DFT results

PBEsol run on (112̄0) EuP₂Zn₂ surface in P3̄m1, no. 164, 6.0-Å-thick slab (remark: doubtful) finished: density of states N(E) averaged over approximately EF ± 0.2 eV = 0.522 states/eV per atom, spin polarisation near the Fermi level = 83.52 %
PBE run on (112̄0) CuTa surface in R3̄m, no. 166, 9.8-Å-thick slab finished: average nearest-neighbor distance = 2.641 angstrom, separation of the film's two opposite outermost atomic planes = 8.097 angstrom, minimum distance between any two atoms = 2.578 angstrom
PBE run on (100) C54 Si₂Ti surface in Fddd, no. 70, 6.0-Å-thick slab finished: E_surf = 2.11 J/m2
LDA run on GaNb4Se8 in F-43m, (001) surface, 15.5 Å film (remark: doubtful: it includes the strain energy of another functional's geometry) finished: E_surf = 0.55 J/m2
HSE06 run on (112̄0) KO₂Sc surface in R3̄m, no. 166, 4.8-Å-thick slab finished: ionization potential = 4.51 eV
HSE06@PBE run on CuPt-ordered AlAs₂Ga, neutral arsenic vacancy defect (next to 3 Al and 1 Ga), 64-atom host supercell (remark: doubtful) finished: total spin moment per cell = 0.009 Bohr magnetons, maximum site-projected spin moment = 0.000 Bohr magnetons
SCAN run on Al₄CuPt in R3̄m, no. 166 finished: density of states N(E) averaged over approximately EF ± 0.4 eV = 0.336 states/eV per atom
PBEsol run on BP, O substituting for P in a sheet, 1 in 16 finished: ionization potential = 4.18 eV
MACE-MPA-0 (machine-learned potential) run on hexagonal LiO in P63/mmc, (11-20) surface, 4.7 Å film finished: E_surf = 0.88 J/m2
rVV10 run on LaPd2Ge2 in I4/mmm, Sr substituting for La, 1 in 5 finished: density of states N(E) averaged over approximately EF ± 0.4 eV = 0.599 states/eV per atom
r2SCAN run on Nb₂O₁₅Ta₄ in Cm, no. 8 finished: heat of formation = -3.00 eV per atom
PBEsol run on NbO₂, neutral niobium vacancy defect in a sheet, biaxial ε∥ = +1%, cell size 36 atoms, Nb-rich chemical potentials (remark: doubtful: it includes the strain energy of another functional's geometry) finished: energy of formation = 2.15 eV
PBEsol run on Al₃As₂Ga₂P₃ in Cm, no. 8 (remark: without LO-TO splitting) finished: top zone-centre optical mode = 432 1/cm
MACE-MPA-0 (machine-learned potential) run on CaMg₂O₆W in P2₁/c, no. 14 finished: bulk modulus K = 120 GPa
PBEsol run on CuPt-ordered InAlP2 in R3m, (11-20) surface, 6.0 Å film finished: CBM depth below vacuum = 4.93 eV
rSCAN run on (001) LiO₂Sc surface in P4₁2₁2, no. 92, 4.9-Å-thick slab (remark: doubtful: it includes the strain energy of another functional's geometry) finished: E_surf = 1.35 J/m2